Computed values

ordered In₀.₂₅Ga₀.₂₅Al₀.₅N (space group #82), (001) in-plane biaxial strain of -1.5%; MS0; volume: 11.6 Å^3/atom
Mo₃NbHf (space group #160); LAK; volume: 17.9 Å^3/atom
ordered InP₀.₂Sb₀.₈ (space group #160), (0001) in-plane biaxial strain of -1.5%; r2SCAN; volume: 32.6 Å^3/atom
ordered GaP₀.₄As₀.₄Sb₀.₂ (space group #160), pressure: 3 GPa; PBEsol; volume: 21.8 Å^3/atom
PbCaSO₆ (space group #149); PET-MAD-S 1.6 (machine-learned potential); volume: 12.4 Å^3/atom
Ti₂In₂O₇ (space group #12), (001) in-plane biaxial strain of -3%; r2SCAN; volume: 13.3 Å^3/atom
ordered Ga₀.₇₅Al₀.₂₅Sb₀.₇₅As₀.₂₅ (space group #8); r²SCAN-L; volume: 27.4 Å^3/atom
Na₂KP (space group #71); r2SCAN; volume: 23.1 Å^3/atom